Simulation summary

| crystal | space group | case | method | calculated band gap Eg [eV] | experimental value |
|---|---|---|---|---|---|
| LiCd2GaS4 | #121 | - | HSE06 hybrid DFT | 3.15 | - |
| Ti2MoGe2Si4 | #21 | (001) face, d_slab = 19.6 Å | HSE06 hybrid DFT | 0.00 | - |
| MgZrRh | Pnma | (010) surface, 9.4 Å film | HSE06 hybrid DFT | 0.00 | - |
| Ca2Pd3 | #127 | (100) face, d_slab = 10.5 Å | r2SCAN meta-GGA | 0.00 | - |
| Ba3Ge4 | #71 | (010) face, d_slab = 12.4 Å | HSE06 hybrid DFT | 0.00 | - |
| Ti2VSe6 | #12 | - | HSE06+D3(BJ) | 0.00 | - |
| Y2Ni3 | Cmce | (110) surface, 4.4 Å film | r2SCAN meta-GGA | 0.00 | - |
| zirconium trisulphide (ZrS3) | #11 | - | HSE06+D3 | 1.98 | optical gap 2.17 eV (monoclinic, single crystal, optical transmission) |
| Fe2Co | #69 | (001) face, d_slab = 11.9 Å | DFT (PBEsol) | 0.00 | - |
| InGaAlAs3 | P3m1 | - | GW (G0W0@r2SCAN) | 1.08 | - |
| ordered CdS0.75Te0.25 | #8 | (010) face, d_slab = 6.4 Å | HISS+SOC | 2.96 | - |
| Sc2RuSn | - | slab model of the (110) surface, ≈9-Å-thick layer, indices in the ordered crystal's lattice basis | HSE06 hybrid DFT | 0.00 | - |
| TaVFe | #125 | - | DFT-LDA | 0.00 | - |
| Sc4Rh2NiGa | #166 | (10-10) face, d_slab = 6.5 Å | DFT (PBEsol) | 0.00 | - |
| Zn2AlIn2MnS8 | #12 | - | BLYP | 0.00 | - |
| ZnO | Pnma | (001) surface, 7.8 Å film | HLE16 | 3.46 | ZnO (phase not stated): band gap 3.4 eV (intrinsic, undoped) |